Computed values

Formula, Case, Method, Remark, Energy relative to the polar Pca21 film [meV per formula unit]
Sc-doped tetragonal (P42/nmc) HfO₂ with Sc on 12.5% of cation sites and compensating vacancies on 3.12% of O sites, "epitaxially strained to the (111) plane of the polar phase at +2% biaxial strain, in its own lowest-energy orientation, single Hf₂₈Sc₄O₆₂ SQS", r2SCAN+rVV10, "this method missed its lab check; the tetragonal cell is distorted, and is tetragonal only on average", -6.8
Sc-doped tetragonal (P42/nmc) HfO₂ with Sc on 6.25% of cation sites and compensating vacancies on 1.56% of O sites, "epitaxially strained to the (111) plane of the polar phase at +3% biaxial strain, in its own lowest-energy orientation, single Hf₃₀Sc₂O₆₃ SQS", r2SCAN+rVV10, "this method missed its lab check; the tetragonal cell is distorted, and is tetragonal only on average", 5.0
antipolar orthorhombic (Pbca) ZrO2 with In on 6.25% of the cation sites and compensating vacancies on 1.56% of the O sites, "clamped to the polar phase's (111) plane at +2% biaxial strain, in its own lowest orientation, one quasi-random Zr30In2O63 cell", DFT-r2SCAN, not checked against measurements, 3.2
"vacancy-compensated Mg-doped Pca2₁ HfO₂, Mg on 3.12% of cation sites and vacancies on 1.56% of O sites", "epitaxially strained to the (001) plane of the polar phase at +2% biaxial strain, in its own lowest-energy orientation, single Hf₃₁MgO₆₃ SQS", DFT-r2SCAN, not checked against measurements, -15.3
"monoclinic HfO₂, space group P21/c, doped with lanthanum (6.25% of cation sites) and containing 1.56% compensating oxygen vacancies", "epitaxially strained to the (001) plane of the polar phase at +2% biaxial strain, in its own lowest-energy orientation, single Hf₃₀La₂O₆₃ SQS", DFT-PBEsol, not checked against measurements, -58.7
antipolar o-HfO₂ (Pbca) with 6.25% Y cation substitution compensated by 1.56% vacancies on the O sublattice, "epitaxially strained to the (001) plane of the polar phase at -1% biaxial strain, in its own lowest-energy orientation, single Hf₃₀Y₂O₆₃ SQS", DFT (LDA), not checked against measurements, -13.4
Gd-doped tetragonal (P42/nmc) HfO₂ with Gd on 6.25% of cation sites and compensating vacancies on 1.56% of O sites, "epitaxially strained to the (111) plane of the polar phase at +2% biaxial strain, in its own lowest-energy orientation, single Hf₃₀Gd₂O₆₃ SQS", DFT (LDA), "the same calculation in r2SCAN+rVV10 missed its lab check; the tetragonal cell is distorted, and is tetragonal only on average", 1.8
"Y,Nb co-doped antipolar orthorhombic Pbca HfO₂ with 6.25% Y and 6.25% Nb on the cation sites", "epitaxially strained to the (001) plane of the polar phase at -2% biaxial strain, in its own lowest-energy orientation, single Hf₂₈Y₂Nb₂O₆₄ SQS", DFT-PBEsol, not checked against measurements, -43.4